When the (001) facet of V2WO6 (P4_2/mnm) (17.2 Å thick) is calculated with DFT-r2SCAN (remark: doubtful: the cells may differ in a second way, such as a distortion that only some of them made, so their differences needn't come from the stated change), the workfunction is 3.87 eV.

We ran DFT-HSE06 on substitutional P on the S site (P_S) (site 2 of 3) in Cd6S5Se (C222) (substituted fraction x = 1/10) and found that its calculated widest gap in the density of states around EF is 1.262 eV and its calculated energy of the lowest unoccupied state relative to the highest occupied state is 0.000 eV.